| compound | symmetry | system | method | remark | magnetic moment [μB/atom] | expt. |
|---|---|---|---|---|---|---|
| rhombohedral Cr2Se3 | R-3 | +2.4% biaxial strain in the (0001) plane | optB86b-vdW | - | 1.20 | - |
| trigonal VSnS4 | P3m1 | -2.25% biaxial strain in the (0001) plane | HSE06 | - | 0.17 | - |
| Mn5Ge3 | P63/mcm | on the lattice of Mn5Si3 | AM05 | - | 1.48 | unstrained Mn5Ge3 (hexagonal Mn5Si3 (D8_8) type, P63/mcm): saturation moment per atom = 1.56 μB (earlier measurement) |
| cubic Co2SiO4 | Fd-3m | +1% biaxial strain in the (001) plane | BLYP | - | 0.86 | - |
| CdMn3S4 | P-3m1 | at 1.5 GPa | RPBE | - | 0.63 | - |
| Cr2S3 | R-3 | +2.4% uniaxial strain along [0001], other dimensions held | LDA | - | 0.00 | - |
| VSe2 | - | sheet, +1.5% biaxial strain in its plane | r²SCAN | not the ground state | 0.36 | - |
| orthorhombic AgV3F10 | Fdd2 | - | r²SCAN | - | 0.43 | - |